DFT (r2SCAN) run on SnNi9V2 in P4/mmm finished: electrons per atom (filled shells, Sn 5p) = 3.1, band centre from the Fermi level (filled shells, Sn 5p) = -4.80 eV